Simulation summary

Within GGA-PBEsol, Ru45Al30N25 in amorphous form (formed by rapid cooling of the melt) (remark: its elements have begun to separate, so it may depend on the cell's size; not fully relaxed; a learned potential made the glass) is found to have a typical distance from N to the nearest N of 2.75 Å, a typical distance from N to the nearest Al of 1.88 Å, a typical distance from N to the nearest Ru of 2.07 Å, a typical distance from Al to the nearest Al of 2.74 Å, a typical distance from Al to the nearest Ru of 2.55 Å and a typical distance from Ru to the nearest Ru of 2.52 Å.